[hybrid DFT (HSE06)] LiAg₃ (space group Pm-3m, No. 221): lowest zone-center optical phonon frequency (negative if imaginary) = 102.2 cm-1
[rev-vdW-DF2] NbSe₂ (space group P4₂/mnm, No. 136), under 2.5 GPa pressure: lowest zone-center optical phonon frequency (negative if imaginary) = -32.15 cm-1
[hybrid DFT (HSE06)] CdSiP₂ chalcopyrite, +1.5% strain applied along the [100] axis: lowest zone-center optical phonon frequency (negative if imaginary) = 70.69 cm-1
[PET-MAD-S 1.6 (machine-learned potential)] CdIn₄As₄Se (space group R3m, No. 160): lowest zone-center optical phonon frequency (negative if imaginary) = 27.20 cm-1, average κ_L at room temperature = 8.974 W m⁻¹ K⁻¹, in-plane (⊥ c) lattice thermal conductivity at room temperature = 9.654 W m⁻¹ K⁻¹, average lattice thermal conductivity of the isotopically pure crystal at room temperature = 9.040 W m⁻¹ K⁻¹
[PET-OMAD-S (machine-learned potential)] AuGeAs2 (space group C2/m), at 5 GPa: lowest zone-center optical phonon frequency (negative if imaginary) = 56.91 cm-1
[DFT (r2SCAN)] NbIrTiAl (space group F-43m, No. 216) (remark: not the ground state): lowest zone-center optical phonon frequency (negative if imaginary) = 166.2 cm-1
[DFT-PBEsol] Mg₂HgZn₃Te₆ (space group P3m1, No. 156): lowest zone-center optical phonon frequency (negative if imaginary) = 18.86 cm-1
[DFT-PBEsol] Zr₂Ti₂PbSb (space group I4mm, No. 107): lowest zone-center optical phonon frequency (negative if imaginary) = 79.18 cm-1
[PET-OMAD-S (machine-learned potential)] ZrSnS₃Se (space group C2/m, No. 12): lowest zone-center optical phonon frequency (negative if imaginary) = 38.60 cm-1
[DFT-PBEsol] ordered Hf₀.₅Zr₀.₅O₂ (space group Cmmm, No. 65), under 3 GPa pressure: lowest zone-center optical phonon frequency (negative if imaginary) = 102.1 cm-1, average κ_L at room temperature = 20.11 W m⁻¹ K⁻¹, average lattice thermal conductivity of the isotopically pure crystal at room temperature = 20.30 W m⁻¹ K⁻¹
[DFT-PBEsol] In4P3As (space group P3m1): lowest zone-center optical phonon frequency (negative if imaginary) = 37.73 cm-1
[DFT-PBEsol] LiAg₃I₄ (space group I-42m, No. 121), biaxial ε_∥ = +1%, (001) plane: lowest zone-center optical phonon frequency (negative if imaginary) = 27.75 cm-1, average ε_∞ = 4.782, long-wavelength refractive index n_∞ averaged over polarisation directions = 2.187, signed birefringence (n_ε − n_ω) = -0.018
[PBEsol+SOC] BaSrAg₂P₂ (space group P-3m1, No. 164): lowest zone-center optical phonon frequency (negative if imaginary) = 77.38 cm-1
[PET-OMat-S (machine-learned potential)] TaMn₄Ru (space group F-43m, No. 216): lowest zone-center optical phonon frequency (negative if imaginary) = 108.0 cm-1
[DFT-PBEsol] Sc₃Co₂Ga (space group P4/mmm, No. 123), -2.4% strain applied along the [001] axis: lowest zone-center optical phonon frequency (negative if imaginary) = 96.63 cm-1
[DFT (r2SCAN)] Mg₃Zn₂Cu (space group Cmmm, No. 65): lowest zone-center optical phonon frequency (negative if imaginary) = 22.40 cm-1